At the PET-OMat-S (machine-learned potential) level, Ru2Ni7PtPd2 [I4mm] shows an average volume per atom of 13 Å3/atom.
According to SevenNet-0+D3(BJ) (machine-learned potential), Al1 Ba2 Ga3 O8 [P3] has an average volume per atom of 16 Å3/atom.
According to MEAM (force field), Co2 Fe2 Mn3 [R3m] has an average volume per atom of 12 Å3/atom.
At the DFT-PBEsol level, Al4 As3 In1 P2 [Imm2] shows an average volume per atom of 23 Å3/atom.
According to DFT-PBEsol, Hf2SnSiO8 [Imm2] has an average volume per atom of 11 Å3/atom.
At the DFT (r2SCAN) level, Ga8 Ir2 Ni1 Pt1 Sr4 [Cm] shows an average volume per atom of 21 Å3/atom.
At the HSEsol level, Au1 Bi1 In1 [C2/m] shows an average volume per atom of 25 Å3/atom.
According to DFT-PBEsol, N1 Y3 Zn1 [Cmcm] has an average volume per atom of 21 Å3/atom.
According to DFT-PBEsol, VPt8 [I4/mmm] has an average volume per atom of 15 Å3/atom.
At the PET-OMat-S (machine-learned potential) level, In3 S2 Se2 [C2/m] shows an average volume per atom of 25 Å3/atom.
At the PET-MAD-S 1.6 (machine-learned potential) level, Ba2 H6 Mg1 [Fm-3m] shows an average volume per atom of 15 Å3/atom.
According to DFT-PBEsol, Ga8 Mg1 Pd6 [R-3] has an average volume per atom of 16 Å3/atom.
According to PBEsol+D3(BJ), Al1 Au1 Se2 [C2/m] has an average volume per atom of 22 Å3/atom.
At the HSE12s level, C1 N1 O1 Ti6 [P42nm] shows an average volume per atom of 12 Å3/atom.
According to DFT-PBEsol, Y5GaSe4 [I4/m] has an average volume per atom of 23 Å3/atom.
According to DFT-PBEsol, Cd1 Ga2 In2 Se4 Te4 Zn1 [C2] has an average volume per atom of 29 Å3/atom.
At the EAM (force field) level, FePtCu [Imm2] shows an average volume per atom of 12 Å3/atom.
At the DFT (r2SCAN) level, Se3 Te2 Zn5 [R3m] shows an average volume per atom of 25 Å3/atom.
According to PET-OMat-S (machine-learned potential), Mg1 S2 Se2 Zn3 [Cmm2] has an average volume per atom of 23 Å3/atom.
According to DFT-PBEsol, Hf1 Ru1 Sb1 [F-43m] has an average volume per atom of 20 Å3/atom.
At the DFT-PBEsol level, Au4 La2 Ni3 [Fmmm] shows an average volume per atom of 18 Å3/atom.
At the DFT-PBEsol level, Mo2 Nb1 W4 [Fmm2] shows an average volume per atom of 16 Å3/atom.
According to hybrid DFT (HSE06), Ge2 Sc2 Se5 [Cm] has an average volume per atom of 24 Å3/atom.
At the PET-OMat-S (machine-learned potential) level, Ru4Al [I4/m] shows an average volume per atom of 14 Å3/atom.